With HSE06 ΔSCF on r2SCAN geometries, we obtain for a random atom in amorphous In-Ga-Zn-O (In:Ga:Zn = 1:3:6) (defect-free) (remark: not checked against measurements; a learned potential made the glass) a mean Ga 2p core-level binding-energy shift over 16 sites (relative to the Ga mean in the defect-free film) of 0.00 eV, a Ga 2p core-level shift (CLS) from the mean Ga 2p BE of the defect-free film, minimum across 16 sites of -0.37 eV, a Ga 2p core-level shift (CLS) from the mean Ga 2p BE of the defect-free film, maximum across 16 sites of 0.41 eV, a 1σ of the Ga 2p CLS (N = 16 sites) of 0.23 eV, a Ga 2p XPS binding-energy shift from the element's average in the defect-free film (mean over the 13 sites 4-fold coordinated by O) of 0.03 eV and a Ga 2p XPS binding-energy shift from the element's average in the defect-free film (mean over the 3 sites 5-fold coordinated by O) of -0.16 eV.